First-principles data

| crystal | space group | theory | interband ε<sub>2</sub> at 3 eV | interband ε<sub>2</sub> at 5 eV |
|---|---|---|---|---|
| SrScBi2 | R-3m | r²SCAN+rVV10 | 7.1 | 8.0 |